{"formula": "Ag3 Ca1 Cs4 F12", "sg": "Im-3m, cubic", "xc": "r²SCAN", "mean Bader basin volume (Cs) [Å³]": 31.3, "mean Bader basin volume (Ag) [Å³]": 14.6, "mean Bader basin volume (Ca) [Å³]": 11.3, "mean Bader basin volume (F) [Å³]": 14.4}
{"formula": "Ca2 Mg1 Pd4 Sn3", "sg": "P-4m2, tetragonal", "xc": "r²SCAN", "mean Bader basin volume (Ca) [Å³]": 15.2, "mean Bader basin volume (Mg) [Å³]": 7.0, "mean Bader basin volume (Pd) [Å³]": 26.6, "mean Bader basin volume (Sn) [Å³]": 25.2}
{"formula": "ordered Sr0.5Ca0.5Ni", "sg": "Amm2, orthorhombic", "xc": "r²SCAN", "mean Bader basin volume (Sr) [Å³]": 21.9, "mean Bader basin volume (Ca) [Å³]": 16.8, "mean Bader basin volume (Ni) [Å³]": 28.5}
{"formula": "Ni1 Sr1 Zn2", "sg": "Cmcm, orthorhombic", "xc": "r²SCAN", "mean Bader basin volume (Sr) [Å³]": 20.6, "mean Bader basin volume (Ni) [Å³]": 18.0, "mean Bader basin volume (Zn) [Å³]": 20.7}
{"formula": "O8 Pt3 Te1", "sg": "P63mc, hexagonal", "xc": "r²SCAN", "mean Bader basin volume (Pt) [Å³]": 13.5, "mean Bader basin volume (Te) [Å³]": 14.8, "mean Bader basin volume (O) [Å³]": 12.2}
{"formula": "Ag1 Mn1 S2", "sg": "Cm, monoclinic", "xc": "r²SCAN", "mean Bader basin volume (Ag) [Å³]": 20.9, "mean Bader basin volume (Mn) [Å³]": 10.0, "mean Bader basin volume (S) [Å³]": 22.0}
{"formula": "Cd1 Ce1 Cl6 K1", "sg": "P-31c, trigonal", "xc": "r2SCAN+U", "mean Bader basin volume (K) [Å³]": 22.6, "mean Bader basin volume (Ce) [Å³]": 20.3, "mean Bader basin volume (Cd) [Å³]": 16.0, "mean Bader basin volume (Cl) [Å³]": 36.2}
{"formula": "Bi2 Ca1 Pd3", "sg": "C2/m, monoclinic", "xc": "r²SCAN", "mean Bader basin volume (Ca) [Å³]": 14.8, "mean Bader basin volume (Pd) [Å³]": 21.2, "mean Bader basin volume (Bi) [Å³]": 26.6}
{"formula": "Ag3 F8 Ge1", "sg": "C222, orthorhombic", "xc": "r²SCAN", "mean Bader basin volume (Ag) [Å³]": 19.9, "mean Bader basin volume (Ge) [Å³]": 5.5, "mean Bader basin volume (F) [Å³]": 15.0}
{"formula": "SrPt4Si4", "sg": "I422", "xc": "r²SCAN", "mean Bader basin volume (Sr) [Å³]": 19.8, "mean Bader basin volume (Pt) [Å³]": 25.2, "mean Bader basin volume (Si) [Å³]": 10.7}
{"formula": "Ba4 La1 O12 Ru3", "sg": "C2/m, monoclinic", "xc": "r²SCAN", "mean Bader basin volume (Ba) [Å³]": 23.5, "mean Bader basin volume (La) [Å³]": 17.6, "mean Bader basin volume (Ru) [Å³]": 10.1, "mean Bader basin volume (O) [Å³]": 13.5}
{"formula": "Na1 O6 Sr2 Te1", "sg": "P21/c, monoclinic", "xc": "r²SCAN", "mean Bader basin volume (Na) [Å³]": 7.5, "mean Bader basin volume (Sr) [Å³]": 16.9, "mean Bader basin volume (Te) [Å³]": 8.2, "mean Bader basin volume (O) [Å³]": 15.1}
{"formula": "ScP5", "sg": "P21/m", "xc": "r²SCAN", "mean Bader basin volume (Sc) [Å³]": 11.6, "mean Bader basin volume (P) [Å³]": 20.1}
{"formula": "Na2HgGaF8", "sg": "Cmmm", "xc": "r²SCAN", "mean Bader basin volume (Na) [Å³]": 7.9, "mean Bader basin volume (Hg) [Å³]": 16.9, "mean Bader basin volume (Ga) [Å³]": 6.6, "mean Bader basin volume (F) [Å³]": 15.5}
{"formula": "Cu3 Ga4 La2 Sn1", "sg": "P-4m2, tetragonal", "xc": "r²SCAN", "mean Bader basin volume (La) [Å³]": 22.4, "mean Bader basin volume (Cu) [Å³]": 16.9, "mean Bader basin volume (Ga) [Å³]": 18.6, "mean Bader basin volume (Sn) [Å³]": 24.4}
{"formula": "La3 Pt8 Sn3", "sg": "C2/m, monoclinic", "xc": "r²SCAN", "mean Bader basin volume (La) [Å³]": 20.7, "mean Bader basin volume (Pt) [Å³]": 22.5, "mean Bader basin volume (Sn) [Å³]": 18.2}